Computed values

We ran PBEsol+SOC on L12 NbIr3 and found that its electronic DOS in a window of about ±0.4 eV centered on the Fermi energy is 0.454 states/eV per atom.
When Ca2RuIr3Si4 [P-4m2] is calculated with DFT-LDA, the electronic DOS in a window of about ±0.4 eV centered on the Fermi energy is 0.460 states/eV per atom.
We ran BEEF-vdW on Sr8Cu7Pd [Pmm2] (intermediate pair configuration) and found that its electronic DOS in a window of about ±0.4 eV centered on the Fermi energy is 0.598 states/eV per atom.
When the point defect Al_{Nb}^{0} in D022 NbAl3 (simulation box of 36 atoms) is calculated with GGA-PBEsol, the electronic DOS in a window of about ±0.4 eV centered on the Fermi energy is 0.269 states/eV per atom.
We ran GGA-PBEsol on Fe6Co [R-3m] and found that its electronic DOS in a window of about ±0.4 eV centered on the Fermi energy is 0.853 states/eV per atom, its spin polarization near the Fermi level is 22.80 % and its max. atomic spin moment ms is 2.492 μB.
When a neutral In-on-La antisite in LaAuIn5 [P4/mmm] (28-atom cell) is calculated with GGA-PBEsol, the electronic DOS in a window of about ±0.4 eV centered on the Fermi energy is 0.453 states/eV per atom.
We ran vdW-DF-cx on the point defect V_{Pt}^{0} in MoPtNi2 [I4/mmm] (simulation box of 32 atoms) and found that its electronic DOS in a window of about ±0.4 eV centered on the Fermi energy is 0.913 states/eV per atom.
We ran SCAN on Pt5AlSi [P4/mmm] and found that its electronic DOS in a window of about ±0.4 eV centered on the Fermi energy is 0.394 states/eV per atom.
We ran HISS on Sc4Rh2PdZn [R-3m] and found that its electronic DOS in a window of about ±0.4 eV centered on the Fermi energy is 0.414 states/eV per atom.
We ran HSE06 hybrid DFT on CoNi3Si4 [R3] and found that its electronic DOS in a window of about ±0.4 eV centered on the Fermi energy is 0.185 states/eV per atom.
When the point defect Nb_{Sc}^{0} in ScNb2Si2 [P4/mbm] (simulation box of 30 atoms) is calculated with GGA-PBEsol (remark: doubtful), the electronic DOS in a window of about ±0.4 eV centered on the Fermi energy is 0.427 states/eV per atom.
When TaMoN [P4/nmm] is calculated with r2SCAN meta-GGA, the electronic DOS in a window of about ±0.4 eV centered on the Fermi energy is 0.271 states/eV per atom.
When Ti2Ag2Cu2AlGa [P-4m2] is calculated with r2SCAN meta-GGA (remark: doubtful: the cells may differ in a second way, such as a distortion that only some of them made, so their differences needn't come from the stated change), the electronic DOS in a window of about ±0.4 eV centered on the Fermi energy is 0.503 states/eV per atom.
When the point defect Cu_{Ca} in Ca6VO8 [Fm-3m] (1-in-12 replacement) is calculated with GGA-PBEsol (remark: doubtful: the average over energy may be far from the value at the Fermi level itself, and can even change the other way), the electronic DOS in a window of about ±0.4 eV centered on the Fermi energy is 0.271 states/eV per atom and the spin polarization near the Fermi level is 73.28 %.
When In substituting for Ga (next to 4 N) in Ga2AlN2P [P3m1] (1 in 8) is calculated with HSE06 hybrid DFT, the electronic DOS in a window of about ±0.4 eV centered on the Fermi energy is 0.044 states/eV per atom.
We ran HSE12 on SnGe2 [Cm] (remark: doubtful: the average over energy may be far from the value at the Fermi level itself, and can even change the other way) and found that its electronic DOS in a window of about ±0.4 eV centered on the Fermi energy is 0.028 states/eV per atom.
We ran r2SCAN meta-GGA on the point defect Va_{Pt}^{0} in Zr2VPt [P4/mmm] (simulation box of 32 atoms) and found that its electronic DOS in a window of about ±0.4 eV centered on the Fermi energy is 0.740 states/eV per atom, its spin polarization near the Fermi level is -39.45 %, its total spin moment ms of the cell is 13.33 μB and its max. atomic spin moment ms is 2.037 μB.
We ran r2SCAN meta-GGA on the point defect Mg_{Au}^{0} in MgSc2Au [P4/mmm] (simulation box of 32 atoms) and found that its electronic DOS in a window of about ±0.4 eV centered on the Fermi energy is 0.644 states/eV per atom.
We ran r2SCAN meta-GGA on the point defect Co_{Ni} (site 1 of 2) in Ni4ZnO8 [R-3m] (1-in-8 replacement) (remark: not the ground state) and found that its electronic DOS in a window of about ±0.4 eV centered on the Fermi energy is 0.391 states/eV per atom, its spin polarization near the Fermi level is 45.38 %, its total spin moment ms of the cell is 2.932 μB and its max. atomic spin moment ms is 1.660 μB.
We ran GGA-PBEsol on the point defect Pb_{Ga} in LaGa [C2/c] (1-in-14 replacement) and found that its electronic DOS in a window of about ±0.4 eV centered on the Fermi energy is 1.053 states/eV per atom.
We ran BEEF-vdW on Zr6B2CS3 [C2/m] and found that its electronic DOS in a window of about ±0.4 eV centered on the Fermi energy is 0.346 states/eV per atom.
When hexagonal Ti5Si3 is calculated with HSE06 hybrid DFT, the electronic DOS in a window of about ±0.4 eV centered on the Fermi energy is 0.419 states/eV per atom.
We ran AM05 on Cr substituting for Cu in TiCu2Al [Fm-3m] (1 in 16) and found that its electronic DOS in a window of about ±0.4 eV centered on the Fermi energy is 0.480 states/eV per atom.
When the point defect B_{C} in HfTa2AlC2 [P63/mmc] (1-in-16 replacement) is calculated with GGA-PBEsol, the electronic DOS in a window of about ±0.4 eV centered on the Fermi energy is 0.273 states/eV per atom.
We ran rev-vdW-DF2 on Ga substituting for Fe in SrFe2OS2 [Pmmn] (12.5% Ga) (remark: not the ground state) and found that its electronic DOS in a window of about ±0.4 eV centered on the Fermi energy is 0.514 states/eV per atom, its spin polarization near the Fermi level is -52.29 %, its total spin moment ms of the cell is 26.93 μB and its max. atomic spin moment ms is 3.308 μB.
When the point defect B_{i}^{0} in MoPd6Zn [P4/mmm] (simulation box of 32 atoms) is calculated with r2SCAN meta-GGA, the electronic DOS in a window of about ±0.4 eV centered on the Fermi energy is 0.529 states/eV per atom.
We ran HSE06 hybrid DFT on the point defect Al_{Ni} in PdNiZn5 [P4/mmm] (1-in-4 replacement) and found that its electronic DOS in a window of about ±0.4 eV centered on the Fermi energy is 0.268 states/eV per atom.
We ran r2SCAN meta-GGA on Ba8ZnGa2 [P-1] and found that its electronic DOS in a window of about ±0.4 eV centered on the Fermi energy is 0.956 states/eV per atom.
When the point defect V_{Ge}^{0} in Ti5Ge2Sb [I4/mcm] (simulation box of 32 atoms) is calculated with r²SCAN+D3(BJ)-ATM, the electronic DOS in a window of about ±0.4 eV centered on the Fermi energy is 0.963 states/eV per atom.
When the point defect Ge_{As} in BaIr2BAs [I4mm] (1-in-5 replacement) is calculated with r2SCAN meta-GGA, the electronic DOS in a window of about ±0.4 eV centered on the Fermi energy is 0.351 states/eV per atom.
When a neutral In vacancy in PdAu4In [C2/m] (36-atom cell) is calculated with GGA-PBEsol, the electronic DOS in a window of about ±0.4 eV centered on the Fermi energy is 0.319 states/eV per atom.
When a neutral Mo vacancy (site 2 of 2) in Nb5Mo3 [P4/mmm] (32-atom cell) is calculated with r2SCAN meta-GGA, the electronic DOS in a window of about ±0.4 eV centered on the Fermi energy is 0.860 states/eV per atom.